{"compound": "Ba3AsN", "space_group": "P6_3/mmc", "method": "r2SCAN+rVV10 shifted to the HSE06 gap", "long-wavelength limit of the optical refractive index n∞": 2.91, "high-frequency dielectric constant ε∞": 8.44, "refractive index at 589 nm": 3.56, "optical birefringence (λ → ∞)": 0.117, "birefringence value (Δn) at λ = 589 nm": 0.055, "direct absorption edge (α = 1 μm⁻¹) [eV]": 1.70}
{"compound": "FeCu2YSr2O7", "space_group": "Ima2", "method": "r2SCAN+U shifted to the HSE06 gap", "long-wavelength limit of the optical refractive index n∞": 2.18, "high-frequency dielectric constant ε∞": 4.77, "refractive index at 589 nm": 2.35, "optical birefringence (λ → ∞)": 0.292, "birefringence value (Δn) at λ = 589 nm": 0.450, "Abbe number": 7.3}
{"compound": "PaCs2Cl6", "space_group": "P-3m1", "method": "r2SCAN+rVV10 shifted to the HSE06 gap", "long-wavelength limit of the optical refractive index n∞": 1.69, "high-frequency dielectric constant ε∞": 2.86, "refractive index at 589 nm": 1.71, "optical birefringence (λ → ∞)": 0.016, "birefringence value (Δn) at λ = 589 nm": 0.018, "Abbe number": 49}
{"compound": "RbPoS3", "space_group": "P-1", "method": "r2SCAN+rVV10 shifted to the HSE06 gap", "long-wavelength limit of the optical refractive index n∞": 2.60, "high-frequency dielectric constant ε∞": 6.74, "refractive index at 589 nm": 2.95, "optical birefringence (λ → ∞)": 0.433, "birefringence value (Δn) at λ = 589 nm": 0.711, "direct absorption edge (α = 1 μm⁻¹) [eV]": 1.93}